Calculated properties

| formula | symmetry | system | functional | remark | result |
|---|---|---|---|---|---|
| 4H-SiC | P6₃mc | pair made of a vanadium-on-silicon substitution and the carbon vacancy, 4H polytype, charge +1, spin 1, on the hexagonal site of C and the hexagonal site of Si, about C3v symmetry, nucleus: Si with 3 C at 1.86 Å, 2.95 Å from the atom with the most spin, mean of 3 alike | r2SCAN on HSE06 geometries | - | spin density integrated over the atom's Voronoi cell 0.056 electrons |
| monoclinic ZrO2 | P21/c | La on Zr's site, charge +2, spin 3/2, about C1 symmetry, nucleus: O with 1 O at 2.10 Å and 4 Zr at 2.22 to 2.45 Å, 8.09 Å from the atom with the most spin | HSE06 | a lower, rearranged state exists | principal component of A(¹⁷O) with the smallest absolute value 0.22 MHz; ¹⁷O A-tensor eigenvalue of intermediate magnitude 0.50 MHz; principal component of A(¹⁷O) with the largest absolute value -73.5 MHz; core-polarization contribution to the ¹⁷O isotropic hyperfine coupling constant 21.2 MHz |
| β-Si₃N₄(0001) with NH₂ and NH coverages of 6.0 and 6.0 nm⁻² | - | band of the C-H stretch of CH bonded to two C and Ru (5 modes per cell) at the reacting site after the step N-H* + RuCp2 → N-Ru(C5H5)* + CpH, 1.5 nm² surface cell | PBEsol | not checked against measurements; the product may have lower forms | infrared band strength per cell for out-of-plane polarisation 4.4 km/mol |
| monoclinic HfO₂ | P2₁/c | nearest-neighbor F_O–Ti_Hf pair, at the O site with 3 Hf neighbors (average distance 2.08 Å), spin moment 0 μB in the +1 charge state and 1 μB in the 0 charge state, with the 0 charge state in a metastable structure | HSE06 | - | ΔQ (+1/0) 1.79 amu^½ Å; maximum ionic displacement between the +1 and 0 charge states 0.13 Å |
| hexagonal wurtzite CdS (P6₃mc) containing 2.8×10²⁰ Al per cm³ on Cd sites, 1.39% of them | - | ordered doping with neutral centers, lattice parameters constrained to undoped r2SCAN+rVV10 values, excluding spin-orbit coupling | TASK on r2SCAN geometries | not checked against measurements | electron Fermi energy (EF − Ec) with the donors replaced by host atoms and their electrons compensated by jellium 0.574 eV |
| gas-phase ligand-exchange reaction CuI + Al(C₂H₅)₃ → Cu(C₂H₅) + Al(C₂H₅)₂I | - | - | ωB97X-D3(BJ) | - | S(products) − S(reactants) at 298 K and 1 bar 12.0 J/(mol K); ΔZPE_rxn 1.4 kJ/mol |
| a-SiO₂ with a free-OH surface coverage of 1.4 groups/nm² | - | etch step (*O)SiF3 + HF(g) + H2O(g) → *OH + H2O(g) + SiF4(g) (HF breaking the last Si-O back bond, with H2O as the proton's relay; once the site has reacted with 2 HF), four-coordinate Si site, Si-F = 1.56/1.57/1.58 Å and Si-O = 1.59 Å in the initial state, 1.59 Å bond dissociates, 1.45 nm² periodic cell | HSE06-D3(BJ)//r2SCAN+rVV10 with a ωB97M-V cluster correction | r2SCAN+rVV10 missed its lab check on barriers; a higher saddle may lie on the way; one patch of a glass that a learned potential made; one site of one small amorphous model; the barrier may be largely the molecule's release from another site; the saddle covers only a later part of the step; the surface is metastable, as it has a lower form | reaction barrier measured from the adsorbed initial state 1.54 eV; effective activation energy Ea,eff (largest rise from any state to any subsequent state, desorption included) 2.02 eV |
| heavily bromine-doped SnO₂ (P42/mnm) with 1.04% oxygen-site substitution (5.7×10²⁰ cm⁻³) | - | periodic doping, neutral dopants in a C2v configuration, cell held at the pristine r2SCAN size and shape, no spin-orbit interaction | LAK on r2SCAN geometries | the same calculation in HSE06 missed its lab check; another form is close in energy, and other methods may prefer it | EF − EV 3.031 eV; optical band gap widening 0.975 eV; optical m* for n-type carriers 0.354 m0; ħω_p 1.50 eV |
| luzonite Ga3AlAs4 | P-43m | N on As's site, an ordered alloy, with the pure elements as reservoirs | rev-vdW-DF2 with HSE06 band edges | not checked against measurements | E_form (EF at midgap) 0.51 eV; favoured charge state with the Fermi energy at the middle of the band gap 0.00 e |
| GaN(10-10), with one NH2 on each top Ga and one H on each top N | - | C atom (in CO; bonded to O, and to N and Ga of the surface) of reacted CO (turned into CH2NO (with NH2 from the slab, on Ga)), coverage 1.01 per nm² | r2SCAN on r2SCAN+rVV10 geometries | other products may be lower | ground-state Bader charge of C 1.13 e |
| elementary step Ti(CH₃)Cl₃(ads) + SiCl₃(ads) → Ti(CH₃)Cl₂(ads) + SiCl₄(ads) on Si/Ti-terminated C54 TiSi₂(131) (a < b < c axis setting) | - | - | harmonic transition-state theory on rev-vdW-DF2 | this method missed its lab check on barriers; the saddle has no imaginary mode on a rigid slab | 200 °C forward rate constant per site at unit coverages, log10(k/s⁻¹) -3.5; 300 °C forward rate constant per site at unit coverages, log10(k/s⁻¹) -0.5; 400 °C forward rate constant per site at unit coverages, log10(k/s⁻¹) 1.6; log₁₀(k_−1/s⁻¹), reverse step, per site with θ = 1 for each reacting adsorbate, T = 300 °C 12.8 |
| In-Ga-O in the amorphous phase (In:Ga at. ratio 1:5) | - | O atom (of a hydroxyl; neighbours Ga at 2.02 Å (which has 5 O), Ga at 2.15 Å (5 O), In at 2.32 Å (6 O); H at 0.991 Å; 0.99 Å from the defect) at interstitial H (charge +1; as a hydroxyl; nearest metals Ga at 2.5 Å, Ga at 2.6 Å, In at 2.8 Å, Ga at 2.8 Å and Ga at 2.8 Å), 1 eV smearing, energy calibration from the experimental ZnO peak position | r2SCAN with a full core hole | not checked against measurements; a learned potential made the glass; includes a lasting rearrangement of the glass | X-ray absorption cross-section σ at O K-edge peak 1 of 2 1.17 Mb; O K-edge absorption cross section at the 2nd of 2 peaks 1.08 Mb |